With DFT (PBEsol), we obtain for MgCaZnO3 in P3m1 a density of 3.629 g/cm³, a mean distance to the nearest neighbour of 2.001 Å, a lattice constant a of 3.360 Å, a lattice constant c of 8.320 Å and a mean distance from the Ca site to its 4 nearest neighbours of 2.167 Å.
With DFT (PBEsol), we obtain for NiPt in Pm-3m a density of 16.54 g/cm³, a mean distance to the nearest neighbour of 2.548 Å, a lattice constant a of 2.943 Å and a shortest distance from Pt to another atom of 2.548 Å.
With PBE+D3(BJ), we obtain for ordered VS0.75Se0.75Te0.5 in Pm a density of 5.702 g/cm³, a mean distance to the nearest neighbour of 2.430 Å, a lattice constant a of 5.688 Å, a lattice constant b of 3.290 Å, a lattice constant c of 12.32 Å and a β of the conventional cell of 90.12 °.
With DFT (PBE), we obtain for KScTi2O6 in Amm2 a density of 3.719 g/cm³, a mean distance to the nearest neighbour of 1.968 Å, a lattice constant a of 7.686 Å, a lattice constant b of 5.498 Å, a lattice constant c of 5.829 Å and a mean distance from the Ti site to its 6 nearest neighbours of 2.004 Å.